{"compound": "AlN", "space_group": "F-43m, #216", "system": "pure shear stress on the (111) plane in the [-1-12] direction", "method": "r²SCAN", "remark": "past the first instability in r2SCAN", "strain perpendicular to the slip plane at a shear strain of 21% [%]": 1.3, "strain perpendicular to the slip plane at a shear strain of 24.5% [%]": 2.0, "strain perpendicular to the slip plane at a shear strain of 28% [%]": 2.6, "strain perpendicular to the slip plane at a shear strain of 31.5% [%]": 3.3, "strain perpendicular to the slip plane at a shear strain of 35% [%]": 3.9, "strain perpendicular to the slip plane at a shear strain of 38.5% [%]": 4.4}
{"compound": "TiSi2", "space_group": "Cmcm, #63", "system": "C49 (a < c < b), (010)/[100] shear system, other stresses relaxed", "method": "r²SCAN", "strain perpendicular to the slip plane at a shear strain of 1.4% [%]": 0.0, "strain perpendicular to the slip plane at a shear strain of 3.5% [%]": 0.1, "strain perpendicular to the slip plane at a shear strain of 7% [%]": 0.6, "strain perpendicular to the slip plane at a shear strain of 10.5% [%]": 1.3, "strain perpendicular to the slip plane at a shear strain of 14% [%]": 2.3, "strain perpendicular to the slip plane at a shear strain of 17.5% [%]": 3.5}